HgNa₂O₄Si (I4̄) by r2SCAN → calculated VBM–CBM gap 2.03 eV
HHgNbS₂ (P6̄m2) by r2SCAN+rVV10 → calculated VBM–CBM gap 0.27 eV